{"formula": "the first transition state in the aqueous cleavage of the Al-N bond of Al(NH2)2(NH3)-NHAl(NH2)2(NH3) (a cluster model of AlN) by H2O2 (keeping its O-O bond)", "case": "3 further explicit waters, etchant at 1 mol/L, a path on which the metal first binds the new group; at this point: Al-O forms", "xc": "ωB97M-V/SMD//B3LYP-D4", "Al-N WBO (bond to leaving group)": 0.45, "charge of the central Al in Knizia's intrinsic atomic orbital scheme [e]": 1.39, "IAO partial charge of the leaving nitrogen atom [e]": -1.00, "bond order (Wiberg) of the nascent Al–O bond": 0.10}
{"formula": "saddle point for cleavage of the Al-N bond of the Al(OH)2(H2O)-NH2 model cluster of AlN by H2O, in aqueous solution", "case": "3 further explicit waters, in pure water, hydrolysis; at this point: Al-N breaks", "xc": "ωB97M-V/SMD//B3LYP-D4", "Al-N WBO (bond to leaving group)": 0.10, "charge of the central Al in Knizia's intrinsic atomic orbital scheme [e]": 1.52, "IAO partial charge of the leaving nitrogen atom [e]": -0.84}